DFT results

| crystal | system | method | remark | Δ(ΔBE) vs. crystalline In2O3 (mean O 1s BE minus mean In 3d BE) [eV] | average O 1s − Ga 2p core-level binding energy difference minus that of crystalline β-Ga2O3 [eV] | Δ(ΔBE) vs. crystalline ZnO (mean O 1s BE minus mean Zn 2p BE) [eV] |
|---|---|---|---|---|---|---|
| InGaZnO4 (amorphous, low density, 5.53 g/cm³) | defect-free, quenched sample 4 | LAK ΔSCF on r2SCAN geometries | such values missed their lab check; a learned potential made the glass | 0.22 | -0.27 | -0.32 |
| a-InGaZnO (In:Ga:Zn = 1:1:2) | defect-free, quenched sample 1 | LAK ΔSCF on r2SCAN geometries | such values missed their lab check; a learned potential made the glass | 0.12 | -0.20 | -0.35 |